Simulation summary

Q: What does SOGGA give for the (10$\bar{1}$0) facet of ScHf$_2$N$_3$ (No. 164) (t$_{film}$ = 5.5 Å) (remark: doubtful: it includes the strain energy of another functional's geometry)?
A: The E$_{surf}$ is 3.4 J m⁻².

Q: What does r²SCAN+rVV10 give for the (100) surface of Mn2AlSi (I4/mmm) (7.5 Å film)?
A: The E$_{surf}$ is 1.7 J m⁻².

Task: estimate the PBEsol result for the (10$\bar{1}$0) facet of Ta$_2$RuN$_3$ (No. 189) (t$_{film}$ = 8.9 Å).
Answer: E$_{surf}$ 3.3 J m⁻²

Task: estimate the PBEsol result for the (100) surface of YAgSe2 (P-421m) (6.6 Å film).
Answer: E$_{surf}$ 0.5 J m⁻²

Task: estimate the r2SCAN result for the (11$\bar{2}$0) facet of CaSn$_2$Te$_3$ (No. 164) (t$_{film}$ = 6.7 Å).
Answer: E$_{surf}$ 0.5 J m⁻²

Task: estimate the r2SCAN result for a (100) slab of Ag2 Cu1 Se4 Sn1 (I-4, No. 82) (5.9 Å thin film).
Answer: E$_{surf}$ 0.5 J m⁻²

Task: estimate the HSEsol result for the (101) facet of Ti$_4$CoBi$_2$ (No. 140) (t$_{film}$ = 8.7 Å) (remark: doubtful: it includes the strain energy of another functional's geometry).
Answer: E$_{surf}$ 1.7 J m⁻²

Q: What does PBEsol give for the (110) facet of Heusler UNi$_2$Sn (t$_{film}$ = 6.8 Å)?
A: The E$_{surf}$ is 1.6 J m⁻².

Task: estimate the SevenNet-l3i5+D3(BJ) (machine-learned potential) result for the (100) facet of RbKPtTe$_2$ (No. 44) (t$_{film}$ = 10.0 Å).
Answer: E$_{surf}$ 0.8 J m⁻²

Task: estimate the PBEsol result for the (10$\bar{1}$0) facet of Pt$_5$Ni (No. 189) (t$_{film}$ = 8.1 Å).
Answer: E$_{surf}$ 2.3 J m⁻²

Q: What does SevenNet-0 (machine-learned potential) give for the (010) facet of NbW (No. 65) (t$_{film}$ = 6.8 Å)?
A: The E$_{surf}$ is 3.1 J m⁻².

Task: estimate the vdW-DF3-opt1 result for the (10$\bar{1}$0) facet of Zr$_2$VCo$_3$ (No. 194) (t$_{film}$ = 13.0 Å) (remark: doubtful: it includes the strain energy of another functional's geometry).
Answer: E$_{surf}$ 2.6 J m⁻²

Task: estimate the HSE06 result for the (001) facet of Au$_5$In$_2$ (No. 15) (t$_{film}$ = 3.8 Å) (remark: doubtful: it includes the strain energy of another functional's geometry).
Answer: E$_{surf}$ 0.7 J m⁻²

Q: What does MS-PBEl give for the (10-11) surface of Hf3N2 (R-3c) (9.1 Å film) (remark: doubtful: it includes the strain energy of another functional's geometry)?
A: The E$_{surf}$ is 2.3 J m⁻².

Q: What does PET-MAD-S 1.6 (machine-learned potential) give for the (110) facet of Zr$_6$C$_5$ (No. 12) (t$_{film}$ = 4.7 Å)?
A: The E$_{surf}$ is 2.7 J m⁻².

Task: estimate the PBEsol+D3(BJ) result for the (101) surface of rutile SnO2 (P42/mnm) (10.7 Å film) (remark: doubtful: it includes the strain energy of another functional's geometry).
Answer: E$_{surf}$ 2.0 J m⁻²

Task: estimate the HSE06 result for the (010) facet of Ba$_3$Cu$_2$O$_5$ (No. 71) (t$_{film}$ = 8.1 Å) (remark: doubtful: it includes the strain energy of another functional's geometry).
Answer: E$_{surf}$ 0.6 J m⁻²

Q: What does HSE06 give for the (010) facet of GdRu$_2$B$_2$ (No. 70) (t$_{film}$ = 4.4 Å) (remark: doubtful: it includes the strain energy of another functional's geometry)?
A: The E$_{surf}$ is 2.1 J m⁻².

Task: estimate the r2SCAN result for the (010) facet of InBNP (No. 8) (t$_{film}$ = 6.0 Å) (remark: doubtful: the cells may differ in a second way, such as a distortion that only some of them made, so their differences needn't come from the stated change).
Answer: E$_{surf}$ -0.1 J m⁻²

Q: What does r2SCAN give for the (001) facet of Pt$_6$AuCu$_5$ (No. 71) (t$_{film}$ = 11.6 Å)?
A: The E$_{surf}$ is 2.0 J m⁻².

Task: estimate the r2SCAN result for the (010) facet of Ba$_2$Si (No. 62) (t$_{film}$ = 7.9 Å).
Answer: E$_{surf}$ 0.5 J m⁻²

Q: What does SCAN+rVV10 give for the (11$\bar{2}$0) facet of MgPb$_2$SSe$_2$ (No. 156) (t$_{film}$ = 4.1 Å) (remark: doubtful: it includes the strain energy of another functional's geometry)?
A: The E$_{surf}$ is 0.3 J m⁻².

Q: What does HSE06 give for the (100) facet of ScTiN (No. 62) (t$_{film}$ = 5.3 Å) (remark: doubtful: it includes the strain energy of another functional's geometry)?
A: The E$_{surf}$ is 1.7 J m⁻².

Task: estimate the r2SCAN result for the (110) facet of MgTi$_2$Mo (No. 123) (t$_{film}$ = 9.1 Å).
Answer: E$_{surf}$ 1.9 J m⁻²